First-principles data

Sc3InN4 (Pm-3m), neutral vacancy on the indium sublattice, 32-atom cell
functional: DFT-PBE
remark: doubtful
net spin moment of the cell: 0.333 μB
largest spin moment on one atom: 0.043 μB

silver hydrogen fluoride (AgHF2) (R-3m), (10-10) facet, 6.7 Å film
functional: DFT-PBE
surface energy: 0.21 J/m²

TlNaF2 (R-3m), (11-20) surface, 7.0 Å film
functional: DFT-PBEsol
electron affinity: 2.25 eV

Ge5SiN8 (I-4), bismuth-on-germanium substitution (site 2 of 2), 20% Bi
functional: revPBE+D3(BJ)
remark: doubtful
net spin moment of the cell: 0.120 μB
largest spin moment on one atom: 0.019 μB

Al6P3SbAs2 (Pm)
functional: DFT-r2SCAN
volume: 22.6 Å³ per atom

manganese(II) titanate (MnTiO3) (R3c), iron-on-manganese substitution, 1 in 8
functional: DFT-PBEsol
lattice constant a: 5.088 Å
lattice constant c: 13.80 Å
mean distance from the doped site to its 6 nearest neighbours: 2.081 Å
change in volume per atom: -0.591 %

Sc4Au4SnGe3 (P-43m)
functional: AM05
remark: doubtful: the gap is so narrow that the bands may be inverted
mean electron effective mass: 0.59 electron masses

MgO, (110) film, about 8 Å thick
functional: DFT-PBE
electron affinity: 2.52 eV